Simulation summary

[SCAN+rVV10] InTaO4 (indium orthotantalate) (C2, no. 5) (remark: doubtful: it includes the strain energy of another functional's geometry): formation energy from the elements = -2.64 eV per atom
[AM05] Co2Ni3 (C2/m, no. 12) (remark: doubtful: it includes the strain energy of another functional's geometry): formation energy from the elements = 0.00 eV per atom
[MACE-MPA-0 (machine-learned potential)] AgInTe2 (silver indium ditelluride) (Amm2, no. 38): formation energy from the elements = -0.27 eV per atom; vs experimental value: AgInTe2 (I-42d): formation enthalpy = -123 kJ/mol
[r2SCAN] Co6Fe2Pd (C2/m, no. 12): formation energy from the elements = 0.00 eV per atom
[GAM] CuF6V (R-3, no. 148): formation energy from the elements = -2.38 eV per atom
[PET-MAD-S 1.6 (machine-learned potential)] IrSb (F-43m, no. 216): formation energy from the elements = 0.20 eV per atom
[LDA] Co4MgSc2Zn (Amm2, no. 38) (remark: doubtful: it includes the strain energy of another functional's geometry): formation energy from the elements = -0.19 eV per atom
[N12] C16H10ZnN4O2 (P-1, no. 2) (remark: doubtful: it includes the strain energy of another functional's geometry): formation energy from the elements = -0.15 eV per atom
[PET-OMat-S (machine-learned potential)] Ca4Ir2N4PdPt (Fmmm, no. 69): formation energy from the elements = -0.67 eV per atom
[r2SCAN] Hg2MgS5Zn2 (C222_1, no. 20): formation energy from the elements = -0.78 eV per atom
[PET-OMat-S (machine-learned potential)] Al4Co5Fe (P4/mmm, no. 123): formation energy from the elements = -0.49 eV per atom
[rSCAN] Ca2SOCl2 (C2) (remark: doubtful: it includes the strain energy of another functional's geometry): formation energy from the elements = -2.30 eV per atom
[PET-OMat-S (machine-learned potential)] Co2Hf3Ru (P-3m1, no. 164): formation energy from the elements = -0.51 eV per atom
[r2SCAN] Al4As5Ga2P (P3m1, no. 156): formation energy from the elements = -0.58 eV per atom
[rev-vdW-DF2] Al6AsBi2Ti15 (Fmmm, no. 69) (remark: doubtful: it includes the strain energy of another functional's geometry): formation energy from the elements = -0.31 eV per atom
[HSE06] MgTe2Zr (P6_3/mmc, no. 194): formation energy from the elements = -0.95 eV per atom